First-principles data

[r2SCAN (VASP)] AsGa in F-43m, no. 216, interstitial helium at an extrinsic stacking fault (ESF) on the (111) plane, charge state 0, relative to its most stable bulk site (remark: not checked against measurements): site energy (0.4 Å from the fault's middle towards the anion face, beside 4 Ga) = 0.007 eV, site energy (0.4 Å from the fault's middle towards the cation face, beside 4 As) = 0.188 eV, site energy (3.2 Å from the fault's middle towards the cation face, beside 3 Ga and 3 As) = -0.190 eV, site energy (9.4 Å from the fault's middle towards the anion face, beside 4 As) = 0.182 eV, site energy (10.2 Å from the fault's middle towards the anion face, beside 4 Ga) = 0.000 eV
[HSE06 on r2SCAN geometries (VASP)] CSi in P6₃mc, no. 186, B_C at a single Shockley stacking fault (1SSF) of type (3,1) on (0001), charge state -1 in 4H, measured from its bulk cubic site on whichever side of the polar fault is lower in energy, Zhdanov numbers listed towards the Si-terminated face (remark: not checked against measurements; uncertain by about 0.005 eV from the potential step across the fault): site energy (0.9 Å from the fault's middle towards the cation face, in cubic stacking) = -0.057 eV, site energy (1.6 Å from the fault's middle towards the anion face, in cubic stacking) = 0.035 eV
[HSE06 on r2SCAN geometries (VASP)] InAs in F-43m, Sc on In's site at the intrinsic stacking fault on (111), charge 0, relative to its site in the bulk (remark: not checked against measurements): site energy (0.4 Å from the fault's middle towards the cation face, in hexagonal stacking) = -0.064 eV, site energy (3.1 Å from the fault's middle towards the anion face, in hexagonal stacking) = -0.045 eV
[HSE06 on r2SCAN geometries (VASP)] GaP in F-43m, Ti on Ga's site at the intrinsic stacking fault on (111), charge +1, relative to its site in the bulk on the polar fault's lower-energy side (remark: not checked against measurements; uncertain by about 0.005 eV from the potential step across the fault): site energy (0.4 Å from the fault's middle towards the cation face, in hexagonal stacking) = -0.071 eV, site energy (2.8 Å from the fault's middle towards the anion face, in hexagonal stacking) = -0.051 eV
[r2SCAN (VASP)] Ge in Fd-3m, no. 227, phosphorus on a germanium site at a coherent twin boundary (CTB) on (111), charge 0, carrier retained (heavily doped case), bulk site taken as zero (remark: not checked against measurements): site energy (1.2 Å from the fault's middle, in hexagonal stacking) = -0.029 eV, site energy (2.1 Å from the fault's middle, in cubic stacking) = -0.035 eV, site energy (4.5 Å from the fault's middle, in cubic stacking) = 0.006 eV, site energy (5.3 Å from the fault's middle, in cubic stacking) = 0.000 eV
[HSE06 on r2SCAN geometries (VASP)] Si in Fd-3m, In on Si's site at the intrinsic stacking fault on (111), charge -1, relative to its site in the bulk (remark: not checked against measurements): site energy (0.4 Å from the fault's middle, in hexagonal stacking) = -0.106 eV, site energy (2.8 Å from the fault's middle, in hexagonal stacking) = -0.070 eV
[r2SCAN (VASP)] GaSb in F-43m, Be on Ga's site at the antiphase boundary on (110), charge -1, relative to its site in the bulk (remark: not checked against measurements): site energy (1.0 Å from the fault's middle, beside 1 Ga and 3 Sb) = 0.196 eV, site energy (3.3 Å from the fault's middle, beside 4 Sb) = -0.014 eV, site energy (5.4 Å from the fault's middle, beside 4 Sb) = 0.000 eV
[r2SCAN+rVV10 on rescaled PBEsol geometries] Ru in P6₃/mmc, no. 194, foreign In atom on the (0001) crystal face, unreconstructed, B-type step (close-packed, triangular microfacet) on the vicinal (01-19) surface, mean terrace width 10.5 Å, alternating A and B steps, one In per 8.1 Å of step edge, relative to In substituting for a surface-layer Ru atom at the terrace centre (remark: not checked against measurements): site energy (in place of a step-edge Ru atom) = -0.21 eV, site energy (in place of a top-layer Ru atom at the step's foot) = 1.62 eV, site energy (attached to the step as an adatom, with the extra Ru atom at the bulk's energy) = 0.17 eV, site energy (as an adatom on the terrace, with the extra Ru atom at the bulk's energy) = 0.81 eV
[HSE06 on r2SCAN geometries (VASP)] AsB in F-43m, no. 216, germanium on an arsenic site at a coherent twin boundary (CTB) on (111), polar rotation twin boundary, defect charge -1, with respect to the same defect in the bulk on the lower-energy side (remark: not checked against measurements; uncertain by about 0.005 eV from the potential step across the fault): site energy (1.1 Å from the fault's middle towards the cation face, in hexagonal stacking) = -0.020 eV, site energy (1.7 Å from the fault's middle towards the anion face, in cubic stacking) = 0.022 eV
[HSE06 on r2SCAN geometries (VASP)] AlSb in F-43m, C on Al's site at the intrinsic stacking fault on (111), charge +1, relative to its site in the bulk on the polar fault's lower-energy side (remark: not checked against measurements; uncertain by about 0.005 eV from the potential step across the fault): site energy (0.5 Å from the fault's middle towards the cation face, in hexagonal stacking) = 0.007 eV, site energy (3.1 Å from the fault's middle towards the anion face, in hexagonal stacking) = 0.045 eV, site energy (4.0 Å from the fault's middle towards the cation face, in cubic stacking) = -0.020 eV
[r2SCAN (VASP)] Al in Fm-3m, no. 225, Al-site Rh at the (111) ISF, relative to the bulk site (remark: not checked against measurements; the reference site may not be converged): site energy (1.2 Å from the fault's middle, in hexagonal stacking) = 0.075 eV, site energy (3.5 Å from the fault's middle, in cubic stacking) = 0.116 eV, site energy (5.8 Å from the fault's middle, in cubic stacking) = -0.060 eV, site energy (10.4 Å from the fault's middle, in cubic stacking) = -0.028 eV
[r2SCAN (VASP)] InP in F-43m, no. 216, P-site Bi at the (111) ISF, 0 charge state, referenced to the corresponding site in the bulk (remark: not checked against measurements): site energy (0.4 Å from the fault's middle towards the anion face, in hexagonal stacking) = -0.007 eV, site energy (3.0 Å from the fault's middle towards the cation face, in hexagonal stacking) = -0.008 eV, site energy (3.9 Å from the fault's middle towards the anion face, in cubic stacking) = 0.000 eV, site energy (10.7 Å from the fault's middle towards the anion face, in cubic stacking) = 0.000 eV
[r2SCAN (VASP)] InSb in F-43m, no. 216, In-site Sn at the (111) ISF, +1 charge state, referenced to the corresponding bulk site on the energetically favored side of the polar fault (remark: not checked against measurements; uncertain by about 0.005 eV from the potential step across the fault): site energy (0.5 Å from the fault's middle towards the cation face, in hexagonal stacking) = -0.003 eV, site energy (3.3 Å from the fault's middle towards the anion face, in hexagonal stacking) = 0.006 eV, site energy (4.3 Å from the fault's middle towards the cation face, in cubic stacking) = 0.002 eV, site energy (7.1 Å from the fault's middle towards the anion face, in cubic stacking) = 0.007 eV